- monoclinic TaNbS4 in Pm, No. 6: RPA@r2SCAN (remark: doubtful: the cells may differ in a second way, such as a distortion that only some of them made, so their differences needn't come from the stated change) mixing enthalpy with respect to R3m TaS2 and R3m NbS2 -1.781 meV/atom
- Co2Ge3O8 in C2/m, (100) surface, 14.3 Å film: DFT-HSE06 ionization energy 5.9 eV
- triclinic In2CrMnO6 in P1, No. 1, substitutional S on the O site (site 4 of 6), on 1 of 18 sublattice sites: r2SCAN+rVV10 net spin magnetic moment per cell 21 μ_B, maximum local spin moment 3.516 μ_B
- orthorhombic Ca3Cu2O5 in Immm, No. 71, neutral Cu monovacancy, 50-atom host supercell: DFT-PBEsol density of states within about 0.4 eV of the Fermi energy 0.175 states/eV per atom
- trigonal Rb4Al3InBi4H4 in P3m1, No. 156: DFT-r2SCAN formation enthalpy -0.4 eV per atom
- LaZnRhGe2 in I-4m2, (100) surface, 8.3 Å film: DFT-r2SCAN mean distance to the closest neighbouring atom 2.575 angstrom, separation of the film's two opposite outermost atomic planes 6.838 angstrom, shortest interatomic distance 2.453 angstrom
- monoclinic Zn6S5Se in C2, No. 5, neutral S monovacancy (site 3 of 3), 36-atom host supercell: DFT-r2SCAN calculated widest gap in the density of states around E_F 2.508 eV, calculated energy gap between occupied and unoccupied states 2.508 eV
- orthorhombic Sc3NiZn2 in Cmmm, No. 65, (010) surface, film 13.7 angstroms in thickness: DFT-HSE06 calculated band gap E_g 0.0 eV
- monoclinic LiRuPb2O6 in P21/c, No. 14, substitutional S on the O site (site 3 of 3), on 1 of 24 sublattice sites: HISS net spin magnetic moment per cell 6.105 μ_B, maximum local spin moment 1.706 μ_B
- tetragonal MgAg2SiS4 in I-42m, No. 121, (100) surface, film 5.5 angstroms in thickness: DFT-HSE06 calculated direct gap E_g,dir 3.459 eV
- Au2Pd3Sn2 in C2/m, Cd substituting for Au, 1 in 8: HSE12s density of states within about 0.4 eV of the Fermi energy 0.282 states/eV per atom
- triclinic CuPbAsO4 in P-1, No. 2, (001) surface, film 15.0 angstroms in thickness: DFT-r2SCAN EA 4.6 eV
- tetragonal Zr2NbIn in P4/mmm, No. 123, (110) surface, film 9.9 angstroms in thickness: PET-OMAD-S (machine-learned potential) surface energy σ 1.6 J m⁻²
- hexagonal ZrRhAs in P-62m, No. 189, (10-10) surface, film 5.7 angstroms in thickness: DFT-PBEsol (remark: doubtful: the cells may differ in a second way, such as a distortion that only some of them made, so their differences needn't come from the stated change) mean distance to the closest neighbouring atom 2.543 angstrom, separation of the film's two opposite outermost atomic planes 4.237 angstrom, shortest interatomic distance 2.433 angstrom
- tetragonal La2Rh2In in P4/mbm, No. 127, substitutional Ce on the La site, on 1 of 12 sublattice sites: DFT-r2SCAN density of states within about 0.4 eV of the Fermi energy 0.646 states/eV per atom
- L10 NiPt in P4/mmm, No. 123, substitutional Cd on the Pt site, with 25% cadmium: vdW-DF-cx (remark: doubtful) density of states within about 0.4 eV of the Fermi energy 1.339 states/eV per atom, spin polarization near the Fermi level -20.70 %, net spin magnetic moment per cell 1.782 μ_B, maximum local spin moment 0.348 μ_B